Computed values

formula	symmetry	system	method	remark	result
Si2CN4	Aea2	interstitial Co, in the growth that favours it most, with chemical potentials relative to the elements of 0 eV for Co	r²SCAN with HSE06 band edges	a lower state may be missing; an unsure finite-size correction; not checked against measurements	formation energy (charge +2, Fermi level at VBM) -2.00 eV; formation energy (charge -3, Fermi level at VBM) 15.81 eV
ordered Ga0.25Al0.75P	No. 215	Li_Ga, chemically ordered alloy, growth conditions giving the lowest formation energy, Δμ(Li) = -1.19 eV, Δμ(Ga) = -0.94 eV with respect to elemental Li and Ga	r²SCAN with HSE06 band edges + a polaron self-interaction correction	not converged with the cell's size; not checked against measurements	formation energy (charge -1, Fermi level at VBM) 3.24 eV
α-NbO2	No. 88	Na_i, under the most favourable growth conditions for the dopant, Δμ_Na = -1.94 eV relative to the elemental phase	r²SCAN with HSE06 band edges	a lower state may be missing; not checked against measurements	formation energy (charge +1, Fermi level at VBM) 2.25 eV; formation energy (E_F = E_g/2) 3.00 eV
Aurivillius-phase SrBi2Ta2O9	Cmc21	interstitial Mn, in the growth that favours it most, with chemical potentials relative to the elements of -2.02 eV for Mn	r²SCAN with HSE06 band edges	a lower state may be missing; an unsure finite-size correction; not checked against measurements	formation energy (charge +7, Fermi level at VBM) -9.84 eV
ordered AlSb0.125As0.875	No. 216	Ge_As, ordered alloy, site 24g, 4 × Al at ⟨d⟩ = 2.47 Å, defect-favouring growth conditions, Δμ(Ge) = 0 eV and Δμ(As) = -1.25 eV vs. the elements	r²SCAN with HSE06 band edges	not checked against measurements	formation energy (charge 0, Fermi level at VBM) 1.04 eV; formation energy (charge -1, Fermi level at VBM) 1.34 eV; formation energy (E_F = E_g/2) 0.51 eV
In3AlAs4	P-43m	Er on In's site, an ordered alloy, in the growth that favours it most, with chemical potentials relative to the elements of -2.84 eV for Er and 0 eV for In	r²SCAN+rVV10 with HSE06 band edges	the guest's 4f shell is frozen; not checked against measurements	formation energy (charge 0, Fermi level at VBM) 1.68 eV; formation energy (E_F = E_g/2) 1.68 eV
Dy2O3	No. 206	Cr_Dy, 8a site, 6-fold coordinated by O, average neighbour distance 2.28 Å, at the chemical potentials giving the lowest formation energy, μ_Cr = -4.84 eV and μ_Dy = -7.83 eV referenced to the elements	r²SCAN with HSE06 band edges	the guest's 4f shell is frozen; not checked against measurements	formation energy (charge +3, Fermi level at VBM) -1.99 eV; formation energy (charge +2, Fermi level at VBM) -1.38 eV; formation energy (charge +1, Fermi level at VBM) -0.32 eV; formation energy (charge 0, Fermi level at VBM) 1.48 eV; formation energy (charge -1, Fermi level at VBM) 6.09 eV; formation energy (charge -2, Fermi level at VBM) 11.71 eV
B-Nb2O5	-	Ce_Nb, at the chemical-potential limit giving the lowest formation energy, Δμ(Ce) = -8.97 eV, Δμ(Nb) = -7.36 eV (elemental references)	r²SCAN with HSE06 band edges	not checked against measurements	formation energy (charge +3, Fermi level at VBM) -1.28 eV; formation energy (charge +2, Fermi level at VBM) -0.03 eV; formation energy (charge +1, Fermi level at VBM) 1.30 eV; formation energy (charge 0, Fermi level at VBM) 2.92 eV; formation energy (charge -1, Fermi level at VBM) 3.88 eV; formation energy (charge -2, Fermi level at VBM) 7.49 eV
ordered ZnSe0.25S0.75	No. 215	Si_i, ordered alloy, chemical potentials referenced to the elemental phases	HSE06	a lower state may be missing; the guest may have taken a host atom's site; not checked against measurements	formation energy (charge +4, Fermi level at VBM) -0.74 eV; formation energy (charge -2, Fermi level at VBM) 10.15 eV
Al2SbAs	P-4m2	K on Al's site, an ordered alloy, in the growth that favours it most, with chemical potentials relative to the elements of -1.21 eV for K and -0.43 eV for Al	r²SCAN+rVV10 with HSE06 band edges	not converged with the cell's size; not checked against measurements	formation energy (charge +2, Fermi level at VBM) 3.44 eV; formation energy (charge +1, Fermi level at VBM) 3.17 eV; formation energy (charge 0, Fermi level at VBM) 3.45 eV; formation energy (charge -1, Fermi level at VBM) 4.15 eV; formation energy (charge -2, Fermi level at VBM) 5.14 eV; formation energy (E_F = E_g/2) 3.45 eV
zircon (O4SiZr)	-	Cd_Si, at the chemical-potential limit giving the lowest formation energy, Δμ(Cd) = -1.51 eV, Δμ(Si) = -7.11 eV (elemental references)	r²SCAN with HSE06 band edges	not converged with the cell's size; not checked against measurements	formation energy (charge +2, Fermi level at VBM) 3.11 eV; formation energy (charge +1, Fermi level at VBM) 3.99 eV; formation energy (charge 0, Fermi level at VBM) 6.13 eV; formation energy (charge -1, Fermi level at VBM) 7.67 eV; formation energy (charge -2, Fermi level at VBM) 9.83 eV; formation energy (E_F = E_g/2) 3.38 eV
ordered In0.25Al0.75P	No. 215	Ce_Al, chemically ordered alloy, growth conditions giving the lowest formation energy, Δμ(Ce) = -2.81 eV, Δμ(Al) = -0.74 eV with respect to elemental Ce and Al	r²SCAN with HSE06 band edges	not checked against measurements	formation energy (charge +1, Fermi level at VBM) 1.84 eV; formation energy (charge 0, Fermi level at VBM) 2.41 eV; formation energy (E_F = E_g/2) 2.41 eV
alpha-GeSe	No. 62	Pt_Ge, at the chemical-potential limit giving the lowest formation energy, Δμ(Pt) = -1.43 eV, Δμ(Ge) = 0 eV (elemental references)	r²SCAN+rVV10 with HSE06 band edges	the defect may not keep this charge in a larger cell; not checked against measurements	formation energy (charge +1, Fermi level at VBM) 2.48 eV
Al4Sb3As	P-43m	vanadium (V, which isn't a vacancy) on Al's site, an ordered alloy, in the growth that favours it most, with chemical potentials relative to the elements of -0.44 eV for V and -0.3 eV for Al	r²SCAN+rVV10 with HSE06 band edges	not checked against measurements	formation energy (charge +2, Fermi level at VBM) 2.08 eV; formation energy (charge 0, Fermi level at VBM) 1.34 eV; formation energy (charge -1, Fermi level at VBM) 2.45 eV; formation energy (charge -2, Fermi level at VBM) 4.56 eV; formation energy (E_F = E_g/2) 1.34 eV
Al2MgO4 spinel	No. 227	Ta_i, under the most favourable growth conditions for the dopant, Δμ_Ta = 0 eV relative to the elemental phase	r²SCAN with HSE06 band edges	a lower state may be missing; not checked against measurements	formation energy (charge +2, Fermi level at VBM) 0.27 eV; formation energy (charge +1, Fermi level at VBM) 5.88 eV; formation energy (charge 0, Fermi level at VBM) 11.99 eV; formation energy (charge -1, Fermi level at VBM) 18.89 eV; formation energy (charge -2, Fermi level at VBM) 26.19 eV
ordered In0.25Al0.75As	No. 215	Ru_In, chemically ordered alloy, growth conditions giving the lowest formation energy, Δμ(Ru) = -0.6 eV, Δμ(In) = -0.41 eV with respect to elemental Ru and In	r²SCAN with HSE06 band edges	an unsure finite-size correction; not checked against measurements	formation energy (charge -3, Fermi level at VBM) 9.05 eV
Ga7AlAs8	F-43m	Zr on Ga's site, an ordered alloy, on the 24g site with 4 As neighbours at a mean 2.46 Å, in the growth that favours it most, with chemical potentials relative to the elements of -2.46 eV for Zr and -0.69 eV for Ga	r²SCAN with HSE06 band edges	not checked against measurements	formation energy (charge +1, Fermi level at VBM) 1.51 eV; formation energy (charge 0, Fermi level at VBM) 2.61 eV; formation energy (charge -1, Fermi level at VBM) 4.29 eV; formation energy (E_F = E_g/2) 2.25 eV
argutite (GeO2)	-	Cd_Ge, at the chemical-potential limit giving the lowest formation energy, Δμ(Cd) = -1.7 eV, Δμ(Ge) = -3.25 eV (elemental references)	r²SCAN with HSE06 band edges + a polaron self-interaction correction	not checked against measurements	formation energy (charge -1, Fermi level at VBM) 6.08 eV; formation energy (E_F = E_g/2) 4.21 eV
rock-salt PbSe	No. 225	Ta_i, under the most favourable growth conditions for the dopant, Δμ_Ta = -0.4 eV relative to the elemental phase	r²SCAN+rVV10 with HSE06 band edges	a lower state may be missing; not checked against measurements	formation energy (charge +4, Fermi level at VBM) 0.92 eV
orthorhombic Sb2Se3	Pnma	B on Se's site, on the 4c site with 5 Sb neighbours at a mean 3.00 Å, in the growth that favours it most, with chemical potentials relative to the elements of -0.08 eV for B and -0.48 eV for Se	r²SCAN+rVV10 with HSE06 band edges	a lower state may be missing; not checked against measurements	formation energy (charge -1, Fermi level at VBM) 3.38 eV
Al7BN8	Cm	interstitial Mo, an ordered alloy, with the pure elements as reservoirs	HSE06	a lower state may be missing; a hybrid suits this metal reservoir poorly; not checked against measurements	formation energy (charge 0, Fermi level at VBM) 4.28 eV; formation energy (charge -1, Fermi level at VBM) 8.37 eV; formation energy (charge -2, Fermi level at VBM) 12.88 eV; formation energy (charge -3, Fermi level at VBM) 17.70 eV
ordered Sc0.125Al0.875N	No. 8	Ar_i, ordered alloy, under the most favorable growth conditions for the defect, Δμ_Ar = 0 eV relative to the elemental phase	r²SCAN with HSE06 band edges	a lower state may be missing; the guest may have taken a host atom's site; not converged with the cell's size; not checked against measurements	formation energy (charge +2, Fermi level at VBM) 5.35 eV
3R-MoS2	No. 160	Ba_Mo, at the chemical-potential limit giving the lowest formation energy, Δμ(Ba) = -4.69 eV, Δμ(Mo) = -2.59 eV (elemental references)	r²SCAN+rVV10 with HSE06 band edges	not checked against measurements	formation energy (charge -1, Fermi level at VBM) 8.43 eV; formation energy (charge -2, Fermi level at VBM) 9.48 eV; formation energy (E_F = E_g/2) 7.72 eV
ZrO2	P42/nmc	Si on O's site, in the growth that favours it most, with chemical potentials relative to the elements of -0.1 eV for Si and -4.64 eV for O	r²SCAN with HSE06 band edges	not checked against measurements	formation energy (charge +2, Fermi level at VBM) -2.37 eV